Simulation summary

SrTiO3 in Pm-3m, cubic perovskite structure, in tension along [111], other stresses relaxed by HSE06 on r2SCAN geometries (remark: the same calculation in r2SCAN missed its lab check; in r2SCAN the structure is unstable, or nearly so, even before it's strained; another distortion may set in much earlier; earlier instabilities weren't tested) → ideal strength in tension, estimated at the strain where the r2SCAN stress peaks 66.3 GPa
bond scission of adsorbed SiHBr3 that gives SiBr3* and H* on tungsten (110) by optB88-vdW//rev-vdW-DF2 (remark: the same calculation in rev-vdW-DF2 missed its lab check; it probably has a faster way to split; the saddle is mainly another motion than the bond's breaking) → E_a from the adsorbed reactant 0.16 eV, apparent activation energy relative to the gas-phase reactant -0.77 eV
a-SiO2 with 4.1 surface OH sites per nm², band of the antisymmetric Si-O stretch of O bonded to two Si (one mode per cell) at the reacting site after the step O-H* + Si2Cl6 → O-Si(SiCl3)Cl2* + HCl (SiCl3 = trichlorosilyl), 1.5 nm² surface cell by PBEsol (remark: such values missed their lab check in r2SCAN+rVV10; one small patch, and a learned potential made the glass; the product may have lower forms) → ω_harm 1109 cm-1
the reaction CN* → C* + N* on Al/Ni-terminated NiAl(110) precovered with 10.7 O per nm², 0.94 nm² cell by rev-vdW-DF2 (remark: not checked against measurements; the surface itself rearranges) → ΔE of reaction with adsorbates at infinite separation -0.02 eV
bare Mo(110) surface, reaction MoO2Cl2 → MoO2Cl* + Cl* at a full inhibitor layer of acetic acid (bound by AcOH → C2H3O* + O* + ½ H2; 3.9 per nm²), less one molecule per cell,, lateral cell area 1.54 nm², under 10 Pa of gas by transition-state theory on r2SCAN+rVV10 (remark: not checked against measurements; the product can fall back, so it assumes a further step that takes 1 s; with estimated vibrations) → log10 of net reaction events per site per second at 250 °C, disregarding competing reactions 4.2, log10 of net reaction events per site per second at 400 °C, disregarding competing reactions 3.8, log10 of net reaction events per site per second at 550 °C, disregarding competing reactions 3.2
the gas-phase reaction Ir(CO)3(NO) → Ir(CO)3 + NO by PBE0-D3(BJ) → R(Ir-N_LG) in the reactant, LG = leaving group 1.780 Å, total Wiberg-Mayer bond order to the leaving ligand 1.15, relaxed force constant of the breaking bond 547 N/m, q_Bader(LG), reactant (LG = leaving group) -0.36 e, vertical bond dissociation energy, electronic energy only 351 kJ/mol
an adlayer of dmap on Ni/Si-terminated NiSi(111), 1.54 nm² cell, dmap: 1-dimethylamino-2-propoxide by rev-vdW-DF2 (remark: not checked against measurements; a forced packing, past saturation) → integral formation energy per adsorbate at 4.5 nm⁻² coverage, vs. CH4(g), H2O(g), NH3(g) and H2(g) 3.69 eV
a-In–Ga–Zn–O with cation ratio In:Ga:Zn = 4:2:3, H atom (neighbours Ga at 1.58 Å (which has 3 O), Zn at 1.96 Å (3 O); nearest O at 2.59 and 2.81 Å) at an O vacancy holding one H (charge +1; as H on metal; the missing O was bonded to 1 In, 1 Ga and 2 Zn; nearest metals Ga at 1.7 Å, Zn at 2.1 Å, In at 2.5 Å, Zn at 2.8 Å and Zn at 3.5 Å) by HSE06 on r2SCAN geometries (remark: such values missed their lab check, which had only other elements; a learned potential made the glass) → ²H quadrupole coupling constant C_Q 0.073 MHz, electric-field-gradient (EFG) asymmetry η 0.27